Computed values

SnS, doped with 10^20.2 cm⁻³ Na, grown at 550 °C with anion share 1 | VASP (PBEsol with hybrid band edges) | log10 of the free hole concentration p in cm⁻³: 20.20 | base-10 logarithm of the equilibrium solubility in cm⁻³: 20.32 | μ − μ<sub>sat</sub>: -0.0547 eV
CuI:Li ([Li] = 10^16.5 cm⁻³, growth temperature 200 °C, anion share 0.7) | HSE (33% exact exchange) defect energies in mass action (remark: an upper limit) | log10(compensating charge concentration [cm^-3]): 12
TlAlO2 (space group R32) | DFT-HSE06 | calculated smallest direct band-gap energy E<sub>g</sub>,dir: 3.80 eV | density ρ: 7.29 g cm⁻³ | energy relative to the most stable decomposition products: -4 meV per atom
Ba1 Cu1 (space group P6<sub>3</sub>/mmc) | DFT-PBE | formation energy from the elements: -0.08 eV per atom
rhombohedral BiAlO3 (space group R3c) | r2SCAN+D4 | density ρ: 8.57 g cm⁻³ | energy relative to the most stable decomposition products: 38 meV per atom; vs observed: density = 8.201 g/cm³ (perovskite, from unit-cell volume)
δ-tantalum(III) nitride | r2SCAN+rVV10 | calculated E<sub>gap</sub>: 0.00 eV; vs observed: band gap = 0 eV (NaCl type, a metal, no gap)
10 nm layer of Ga<sub>18</sub>In<sub>18</sub>N<sub>36</sub>:Ca | HSE06 with charge correction | defect level (VBM = 0): 0.5292 eV
surface with HO–Si(O)(O)–Si–CH<sub>3</sub> dimers | r2SCAN ΔSCF with a full core hole | Si 2p binding energy shift of the left atom: 2.65 eV | shift in 2p binding energy of the Si atom on the right: 0.48 eV
Al1 Ru1 U1 (space group P-62m) | DFT-r2SCAN | density ρ: 11.01 g cm⁻³ | energy relative to the most stable decomposition products: 47 meV per atom | cohesive energy (E<sub>coh</sub>): 5.59 eV per atom | total DOS at the Fermi energy: 1.03 per eV per atom
ZnTe grown in a hydrogen ambient (10^−1 bar, 1000 °C, anion share 0.22) with As at a doping level of 10^20.47 cm⁻³ and given a post-growth anneal at 450 °C | Our DFT code (r2SCAN) | log10 of the free hole concentration p in cm⁻³: 20.47 | base-10 logarithm of the equilibrium solubility in cm⁻³: 20.49 | μ − μ<sub>sat</sub>: -0.0110 eV
Au1 Mg3(10-13) surface (space group P6<sub>3</sub>/mmc) | DFT-r2SCAN | specific surface energy: 1.01 J/m2
cation-first GaInPAs/Ga<sub>3</sub>InAs<sub>4</sub> interface with Ga<sub>3</sub>InAs<sub>4</sub> under +0% strain | Our DFT code (PBE) (remark: positive if it keeps its carrier in the second material) | conduction band edge offset: 0.199 eV
calcium zirconium trioxide (space group R-3) | r2SCAN+rVV10 | net magnetization: 0.00 μB per atom
Gd1 Ir2 P1 (space group P6<sub>2</sub>22) | DFT-r2SCAN | density ρ: 13.20 g cm⁻³ | energy relative to the most stable decomposition products: 33 meV per atom | cohesive energy (E<sub>coh</sub>): 6.45 eV per atom | total DOS at the Fermi energy: 0.27 per eV per atom
tetragonal bismuth(III) oxyiodide (space group P4/nmm) | HSE06+D3 | calculated E<sub>gap</sub>: 2.43 eV; vs observed: band gap = 1.77 eV
Ra3ScRhO6 (space group C2/m) | DFT-r2SCAN | maximum local magnetic moment: 0.98 Bohr magnetons | volume magnetization μ<sub>0M</sub>: 0.00 T | FM stabilisation energy against the most favourable competing order: -12.5 meV per magnetic atom
YBi4O4Cl7 (space group P-1) | HSE06+D3 | calculated E<sub>gap</sub>: 4.00 eV
As1 Ca3 O1 (space group Pm-3m) | DFT-r2SCAN | net magnetization: 0.00 μB per atom
Pd8P (space group I4/mmm) | DFT-r2SCAN | cell volume per atom: 14.6 Å³ per atom
Al1 H4 I1 Sr1 (space group P4/n) | r2SCAN+rVV10 | cell volume per atom: 20.3 Å³ per atom
mercury ejected from its lattice site in InSb under an applied strain of +1.5% | VASP (LDA) | displacement threshold: 4.37 eV | threshold electron energy for displacement: 307 keV | return barrier E<sub>b</sub>: 0.163 eV | relaxation volume of the defect pair: -16.1 Å^3
H–Si(O)–S–Si–Cl dimer under a strain of +2% | r2SCAN ΔSCF with a full core hole | shift in 2p binding energy of the Si atom on the right: 1.49 eV
4H-SiC, doped with 10^17.1 cm⁻³ Al, grown at 1900 °C with anion share 1 | HSE06 with PBEsol spin-orbit shift and charged-cell correction | acceptor binding energy: 0.213 eV
cadmium selenate (space group Pmn2<sub>1</sub>) | DFT-HSE06 | calculated smallest direct band-gap energy E<sub>g</sub>,dir: 4.34 eV
Ni2 Si2 Th1(103) surface (space group I4/mmm), spin-restricted | DFT-PBE | work function φ: 3.94 eV
Mn1 Nd1 O1 Sb1 (space group P4/nmm) | DFT-r2SCAN | density ρ: 6.68 g cm⁻³ | energy relative to the most stable decomposition products: -85 meV per atom
La1 Pd1 Sn1 (space group Pnma) | r2SCAN+rVV10 | density ρ: 8.33 g cm⁻³ | energy relative to the most stable decomposition products: 18 meV per atom | cohesive energy (E<sub>coh</sub>): 5.03 eV per atom | total DOS at the Fermi energy: 0.79 per eV per atom
Ir2 Os1 Rh2(0001) surface (space group P6<sub>3</sub>/mmc) | RPBE | N adsorption energy (RPBE): 0.04 eV | O adsorption energy (RPBE): 0.59 eV | ΔE_N* − ΔE_O* (RPBE): -0.55 eV
Ca1 Gd1 Pt2 (space group Fm-3m) | DFT-r2SCAN | maximum local magnetic moment: 7.07 Bohr magnetons | volume magnetization μ<sub>0M</sub>: 1.00 T | magnitude of the spin polarization at the Fermi level: 7 % | FM stabilisation energy against the most favourable competing order: 7 meV per magnetic atom
thallium(III) oxide fluoride (space group Pmmn) | r2SCAN+rVV10 | cell volume per atom: 13.8 Å³ per atom
BaIrB2 (space group Amm2), (100) surface | DFT-r2SCAN | work function φ: 1.24 eV
Ac1 Ca1 Ni4 (space group P6/mmm) | DFT-r2SCAN (remark: the magnetic order is undecided) | net magnetization: 0.00 μB per atom